First-principles data

At the HSE level, Au on In's site in ZnInGaO4 in R3m (ordered model, neutral) (remark: its small supercell probably lowers the symmetry) shows an on-site force constant of Au (softest direction) of 14.5 eV/Å², an on-site force constant of Au (intermediate direction) of 34.3 eV/Å² and an on-site force constant of Au (stiffest direction) of 36.7 eV/Å².

According to DD-PBE0 on HSE06 geometries, Al on Si's site next to Zr on Si's site in α-quartz SiO2 in P3221 (charge 0, spin 1/2, about C1 symmetry, nucleus: Si with 4 O at 1.60 to 1.62 Å, 5.45 Å from the atom with the most spin) (remark: HSE06, which gave the structure, may spread the hole too far; the isotropic part lacks core polarization) has an isotropic ²⁹Si hyperfine coupling a of 0.33 MHz and an axial ²⁹Si hyperfine coupling b (A∥ = a + 2b) of -0.15 MHz.